DFT results

Calculations on Fe5Pt4 (space group I4/mmm) (spin polarization neglected) with r2SCAN yield a near-Fermi-level density of states (DOS, window half-width ≈ 0.4 eV) of 1.511 states/eV per atom.

Calculations on C4Cl3CoGeO4 (space group R3) (pressurized to 0.5 GPa) with r²SCAN+D3(BJ) (remark: doubtful) yield an orientationally averaged effective hole mass (harmonic average) of 9.014 m0.

With r2SCAN, we obtain for Al4CO4 (space group Cmc21) (+2% biaxial strain in the (001) plane, other dimensions held) a half-trace of the in-plane stress tensor (compression negative) of 6.393 GPa.

With r²SCAN+SOC, we obtain for NiO2Y (space group P4/mmm) (lattice parameters set to LaNiO2 values) (remark: doubtful) a largest local spin magnetic moment μ_spin of 0.893 μB.

With r²SCAN+D3(BJ), we obtain for C12H12Cl4N2Ni (space group P-1) (on the lattice of C12H12Cl4N2Pd) an average nearest-neighbour interatomic distance of 1.276 angstrom and a mean Ni-site bond distance (CN = 4) of 2.199 angstrom.

Calculations on Zr2CoPtCu2Ga2 (space group P-4m2) with MACE-MPA-0 (machine-learned potential) (remark: doubtful: it relaxed to a cell whose proportions differ from the given one's by over 8%) yield an atomic volume of 15.3 Å³/atom.

Calculations on Au6Si (space group R-3m) with HSE06 yield an atomic volume of 17.3 Å³/atom.

With rVV10, we obtain for MoNbSe6W (space group Cm) a formation enthalpy of -0.61 eV atom⁻¹.

Calculations on Bi4CoP4Rh3 (space group P1) (-3% equibiaxial strain in (100)) with r2SCAN yield an elastic strain energy of 30.00 meV/atom and a half-trace of the in-plane stress tensor (compression negative) of -8.605 GPa.

With PBEsol, we obtain for CdIn4MgY6 (space group P4/mmm) a c33 of 76.69 GPa, a c44 of 53.21 GPa, a ν_VRH of 0.292, a longitudinal sound speed in the polycrystalline material of 4.060 km s⁻¹, a speed of sound (shear waves, polycrystal) of 2.200 km s⁻¹ and a ΘD (elastic) of 248.3 K.

Calculations on vacancy-ordered double perovskite Cl6Cs2Pt (-0.8% uniaxial strain parallel to [110]) with vdW-DF3-opt1 (remark: doubtful) yield an electron band mass of 0.71 m0.

Calculations on Hg3STe4Zn2 (space group R3m) with PET-OMAD-S (machine-learned potential) yield a frequency of the lowest Γ-point optical mode (negative values denote imaginary frequencies) of 13.66 cm-1.